Calculated properties

the filling of voids (a learned potential's choice of filling) run on intermetallic Fe2Ni3 (I4/mmm, No. 139), element: N finished: moles of N atoms taken up per mole of host formula units = 2